We ran r²SCAN+U on Sr₆BiFeB₆O₁₈ [R3̄] (at T = 300 K) and found that its third-order force as a percentage of the second-order force for classical thermal displacements is 14, its percent of heat-carrying phonon scattering due to four-phonon processes is 14 and its Wigner coherence term as a percentage of total κL is 33.

We ran r²SCAN on Ba2Nb5O9 [P4/mmm] and found that its thermal pressure slope ∂Pth/∂T along a at 300 K is 4.3 MPa/K, its temperature derivative of thermal pressure in the b direction at 300 K is 4.3 MPa/K and its ∂Pc/∂T at constant strain at 300 K is 3.7 MPa/K.

When SnMgCaO₄ [Imma] (at T = 300 K) is calculated with r²SCAN, the κL along a in a single 100 nm grain is 4.3 W/(m·K), the intragrain lattice thermal conductivity along b for a grain size of 100 nm is 7.3 W/(m·K) and the κL ∥ c (within one 100 nm grain) is 4.5 W/(m·K).

We ran r²SCAN on Sc₂ZnGeO₆ [R3] (remark: signs depend on the cell's orientation) and found that its electronic EO coefficient r13^el is -0.46 pm/V, its electronic EO coefficient r51^el is -0.49 pm/V, its electronic EO coefficient r22^el is -0.03 pm/V, its electronic EO coefficient r11^el is -0.30 pm/V, its electronic EO coefficient r33^el is 0.56 pm/V and its electronic EO coefficient r41^el is 0.00 pm/V.

We ran r²SCAN and r²SCAN+rVV10 on BiSbF₈ [P2₁/m] and found that its electronic contribution to the dielectric constant is 2.50, its ionic dielectric constant is 7.86, its real part of the refractive index is 1.58, its optical anisotropy Δn is 0.077, its electronic zero-frequency reflectivity R(0) is 0.051 and its electronic part of the polarisability (αel) is 11.4 Å³ per formula unit.

When Ba₂OS [Pmn2₁] is calculated with r²SCAN and r²SCAN+rVV10 (remark: signs depend on the cell's orientation), the electronic EO coefficient r33^el is 2.80 pm/V, the electronic EO coefficient r51^el is -0.90 pm/V, the electronic EO coefficient r42^el is -0.68 pm/V, the electronic EO coefficient r13^el is -0.90 pm/V and the electronic EO coefficient r23^el is -0.68 pm/V.

We ran r²SCAN+rVV10 on orthorhombic silicon diphosphide [Pbam] and found that its dν/dP of the highest-wavenumber mode is 2.6 cm-1/GPa, its mode Grüneisen parameter of the highest-frequency phonon is 0.09, its minimum mode Grüneisen parameter γ_min (ω ≥ 50 cm-1) is -0.16 and its bulk modulus is 18 GPa. When SiP2 (phase not stated) is measured, the bulk modulus is 128.4 GPa (298 K).

When VTi₃N₄ [Pm3̄m] is calculated with r²SCAN, the absolute Raman efficiency of the dominant peak is 0 ×10⁻⁹ per cm per sr and the Raman efficiency summed over all modes is 0 ×10⁻⁹ per cm per sr.